{"compound": "tetragonal TiBaO3", "space_group": "No. 99", "system": "As_i, chemical potentials referenced to the elemental phases", "method": "rev-vdW-DF2 with HSE06 band edges", "remark": "the perfect host is probably unstable at 0 K; a lower state may be missing; not checked against measurements", "defect formation energy at mid-gap [eV]": 3.37, "lowest-formation-energy charge state at midgap [e]": 3}
{"compound": "monoclinic HfO2", "space_group": "P21/c", "system": "P on O's site, on the 4e site with 3 Hf + 1 O neighbours at a mean 2.19 Å, with the pure elements as reservoirs", "method": "HSE06", "remark": "not checked against measurements", "defect formation energy at mid-gap [eV]": 7.62, "lowest-formation-energy charge state at midgap [e]": 3, "formation energy at the VBM for charge state +3 [eV]": -0.91, "formation energy at the VBM for charge state +1 [eV]": 4.81, "formation energy at the VBM for charge state -1 [eV]": 11.75}
{"compound": "GeSi3", "space_group": "P-4m2", "system": "interstitial F, an ordered alloy, with the pure elements as reservoirs", "method": "rev-vdW-DF2 with HSE06 band edges", "remark": "a lower state may be missing; not checked against measurements", "defect formation energy at mid-gap [eV]": -1.90, "lowest-formation-energy charge state at midgap [e]": -1}
{"compound": "3C-SiC", "space_group": "No. 216", "system": "Ni_i, chemical potentials referenced to the elemental phases", "method": "r²SCAN with HSE06 band edges", "remark": "a lower state may be missing; not checked against measurements", "defect formation energy at mid-gap [eV]": 3.71, "lowest-formation-energy charge state at midgap [e]": 0.00}